Crystal  Method  Remark  Result
trigonal lanthanum oxide (0001) on a Zn₃Mo₂O₉ (001) substrate  r²SCAN+rVV10 with HSE06 band edges  -  barrier height for holes going from La₂O₃ to Zn₃Mo₂O₉ 0.32 eV; barrier height for electrons going from Zn₃Mo₂O₉ to La₂O₃ 1.19 eV
crystalline CuTa on amorphous HfO2 with 2 O/nm² between them  DFT-r2SCAN  a learned potential made the glass  electrode work function (WF) after interface cleavage 4.684 eV; work per unit area to separate the interface without relaxation 3.545 J m-2
palladium (111)/bismuth oxyiodide monolayer contact  r²SCAN+rVV10 with HSE06 band edges  this method failed a lab check: a barrier's change between two contacts, against spectra  hole Schottky barrier 2.286 eV
Tl3Zr on amorphous SiO2  r²SCAN with HSE06 band edges  a learned potential made the glass; doubtful  hole Schottky barrier 5.47 eV